Calculations on ZrPdAs$_{2}$ (zirconium palladium arsenide) (P4/nmm, No. 129) with DFT-r2SCAN yield a CIELAB lightness of 80, a CIELAB a* of 3, a colour coordinate b* of -1 and a chroma (C*$_{ab}$) of 3.

Calculations on Sr$_{3}$Ca$_{4}$Sn$_{3}$N$_{2}$ (strontium calcium tin nitride) (Cmmm, No. 65) with DFT-r2SCAN yield an average volume per atom of 26.4 A^3/atom.

With DFT-r2SCAN, we obtain for Sr$_{2}$Pd$_{4}$GeBi$_{3}$ (P$\bar{4}$m2, No. 115) a magnitude of C$_{Q}$(Ge) of 36.6 MHz and a highest-frequency Ge NQR line of 6.11 MHz.

With DFT-r2SCAN, we obtain for Gd$_{2}$AlGe$_{2}$ (gadolinium aluminum germanide) (C2/c, No. 15) a Gd 5d projected DOS at the Fermi level (states/eV per Gd atom) of 0.29, a Gd 4f projected DOS at the Fermi level (states/eV per Gd atom) of 0.026, an Al 3p projected DOS at the Fermi level (states/eV per Al atom) of 0.11, a Ge 4s projected DOS at the Fermi level (states/eV per Ge atom) of 0.020 and a Ge 4p projected DOS at the Fermi level (states/eV per Ge atom) of 0.13.

Calculations on TlH2F3 (C2/c) with DFT-r2SCAN yield an energy above hull (E$_{hull}$) of 2 meV atom⁻¹, an E$_{coh}$ of 3.35 eV/atom, a density of 5.64 g cm⁻³ and a formation energy per atom including spin-orbit coupling of -1.755 eV/atom.

With DFT-r2SCAN, we obtain for the Ca-Pd-Au compound Ca$_{3}$PdAu$_{8}$ (R3m, No. 160) a product of resistivity and electron mean free path along the least favourable axis of 17.9 ×10⁻¹⁶ Ω m².

With r2SCAN+U, we obtain for Cs2PuB2O7 (C2/c) a main component V$_{zz}$ of the EFG tensor at Cs of 8.73 ×10²¹ V/m², an electric field gradient asymmetry η at the cesium nucleus of 0.97, a magnitude of C$_{Q}$(Cs) of 0.724 MHz, a highest-frequency Cs NQR line of 0.139 MHz, a main component V$_{zz}$ of the EFG tensor at B of 2.50 ×10²¹ V/m² and an electric field gradient asymmetry η at the boron nucleus of 0.41.

Calculations on ReIr3 (P63/mmc) with DFT-r2SCAN yield an ε$_{1}$ at 633 nm of 5.4 and an Im(ε) at 633 nm of 30.